Computed values

Crystal & Space group & System & Functional & Remark & Solute-vacancy binding energy (positive if they attract) [eV] \\
\hline
NiAl & Pm-3m & Mg diffusion via vacancies, substitutional on the Al site, paired with V_Al & r²SCAN & not checked against measurements & 0.11 \\
HfN & Fm-3m & Ru diffusion via vacancies, substitutional on the Hf site, paired with V_Hf & optB86b-vdW on r2SCAN geometries & not checked against measurements & -0.01 \\
ZrN & Fm-3m & Co diffusion via vacancies, substitutional on the N site, paired with V_N & optB86b-vdW on r2SCAN geometries & not checked against measurements & 0.02 \\
TiN & Fm-3m & Cu diffusion via vacancies, substitutional on the Ti site, paired with V_Ti & optB86b-vdW on r2SCAN geometries & not checked against measurements & -0.01 \\
TaN & P-6m2 & Ag diffusion via vacancies, substitutional on the Ta site, paired with V_Ta & RPBE on r2SCAN geometries & not checked against measurements & 0.69 \\
Al3Sc & Pm-3m & Fe diffusion via vacancies, substitutional on the Al site, paired with V_Al & PBEsol on r2SCAN geometries & not checked against measurements & -0.08 \\
TiC & Fm-3m & Zn diffusion via vacancies, substitutional on the C site, paired with V_C & r²SCAN & not checked against measurements & 0.10 \\
MoSi2 & I4/mmm & Zn diffusion via vacancies, substitutional on the Si site, paired with V_Si & RPBE on r2SCAN geometries & not checked against measurements; may not be converged with the cell's size & -0.36 \\
WC & P-6m2 & Mg diffusion via vacancies, substitutional on the W site, paired with V_W & optB86b-vdW on r2SCAN geometries & not checked against measurements; may not be converged with the cell's size & 0.66 \\